Calculated properties

Cu2InBSe4 [Aem2] was studied in optPBE-vdW, where its reflectivity R(λ = 589 nm) equals 29.10 %, its n at 589 nm equals 2.930, its extinction coefficient k at 589 nm equals 1.043, its n at 193 nm equals 1.901 and its extinction coefficient k at 193 nm equals 1.923.
Within PBEsol+D3(BJ), C6H3Cl3 [C2/c] is found to have a calculated lowest direct band-gap energy E_dir of 3.725 eV.
Sc3IrRhPb [P4mm] was studied in LAK (remark: doubtful: it includes the strain energy of another functional's geometry), where its relative energy vs. the I4/mmm ordering with 100% heteroatomic pairs equals 9.587 meV per atom.
CaPt3B [P4mm] was studied in PBEsol, where its D(E) averaged from about 0.2 eV below to about 0.2 eV above E_F equals 0.335 states/eV per atom, its arithmetic mean of the Voigt and Reuss shear moduli equals 38.74 GPa, its E_Hill equals 108.4 GPa, its elastic stiffness constant C11 equals 249.2 GPa, its elastic stiffness constant C12 equals 145.3 GPa and its elastic stiffness constant C13 equals 144.0 GPa.
Within PBEsol, Mg2CdZnO4 [P3m1] (+2.4% biaxial strain in (0001), no Poisson relaxation) is found to have a calculated band gap of 0.77 eV.
Hg4CdSe4Te [Imm2] was studied in r2SCAN, where its mass density equals 7.344 g/cc, its mean distance to the closest neighbouring atom equals 2.697 angstrom, its length of lattice vector a equals 4.446 angstrom, its b lattice parameter equals 4.446 angstrom, its unit-cell edge length c equals 31.08 angstrom and its Cd-site bond length averaged over the 4 nearest neighbours equals 2.743 angstrom.
InGaB4As6 [Cm] (under uniaxial strain of -2% in the [001] direction) was studied in PBEsol (remark: doubtful: the gap is so narrow that the bands may be crossed or inverted), where its calculated band gap equals 0.04 eV.
Cd6Zn2Se5Te3 [P3m1] was studied in HSE06 (remark: doubtful: it includes the strain energy of another functional's geometry), where its heat of formation equals -0.68 eV/atom.